- SrIn2F6 (C2/c): r2SCAN hole effective mass mh* at 6° from [001] 1.6 m_0, hole effective mass along the b axis 16 m_0, mh* (6° from a*) 23 m_0